Simulation summary

[EAM (force field)] W3Ta3PtAg (Pmmm) (remark: doubtful: it relaxed to a cell whose proportions differ from the given one's by over 8%): atomic volume = 17.1 Å³ per atom
[PBE+D3] ordered InP0.8As0.2 (R3m), -3% biaxial strain in the (0001) plane: atomic volume = 25.6 Å³ per atom
[PET-OMat-S (machine-learned potential)] Sr2HfSnO6 (I4/m), -3% biaxial strain in the (001) plane: atomic volume = 13.3 Å³ per atom
[PBE+D3] GeTe2 (P42/nmc): atomic volume = 31.9 Å³ per atom